Calculated properties

Q: What does LAK on r2SCAN geometries give for an O atom (bonded to 1 In and 2 Ga; 2.58 Å from the defect) at interstitial H (charge +1; as a hydroxyl; nearest metals Ga at 2.4 Å, Ga at 2.7 Å, Zn at 2.7 Å, Ga at 2.8 Å and Ga at 3.2 Å) in glassy InGaZnO4 (remark: such values missed their lab check; a learned potential made the glass; includes a lasting rearrangement of the glass)?
A: The quadrupole coupling C_Q of ¹⁷O is 4.45 MHz.